Simulation summary

Ta2VCN2 [No. 40] / r2SCAN-L / density of states within about 0.4 eV of the Fermi energy 0.304 states/eV per atom
Zr2Ti3VO2 [No. 44] / DFT (r2SCAN) / density of states within about 0.4 eV of the Fermi energy 0.636 states/eV per atom / Hill-averaged shear modulus GH 91.74 GPa / E_VRH 231.2 GPa / ω_max(Γ) of the simulation cell 526.9 cm-1 / enthalpy of mixing ΔH_mix from the Cmmm end members ZrTi2O and ZrV2O 3.918 meV atom⁻¹ / νH 0.260
YFe2Ge2 [No. 139] / DFT (r2SCAN) (remark: doubtful: it relaxed to a cell whose proportions differ from the given one's by over 8%) / density of states within about 0.4 eV of the Fermi energy 0.412 states/eV per atom / spin polarization near the Fermi level -22.46 % / largest atomic spin magnetic moment 2.789 Bohr magnetons
LaCr2Si2C [No. 123] / LDA+SOC / density of states within about 0.4 eV of the Fermi energy 0.774 states/eV per atom
TiTa2C2 [No. 71] / vdW-DF-cx / density of states within about 0.4 eV of the Fermi energy 0.483 states/eV per atom
NiPd3In4 [No. 229] / DFT-PBEsol / density of states within about 0.4 eV of the Fermi energy 0.389 states/eV per atom / ω_max(Γ) of the simulation cell 190.0 cm-1 / enthalpy of mixing ΔH_mix from the Pm-3m end members PdIn and NiIn 19.07 meV atom⁻¹
Cr2InGaO8 [No. 44] / rVV10 / density of states within about 0.4 eV of the Fermi energy 0.354 states/eV per atom / spin polarization near the Fermi level 94.55 % / largest atomic spin magnetic moment 1.358 Bohr magnetons
ZrVRu2 [No. 123] / hybrid DFT (HSE06) / density of states within about 0.4 eV of the Fermi energy 0.477 states/eV per atom / spin polarization near the Fermi level 63.56 % / largest atomic spin magnetic moment 1.727 Bohr magnetons / enthalpy of mixing ΔH_mix from the Pm-3m end members VRu and ZrRu 41.92 meV atom⁻¹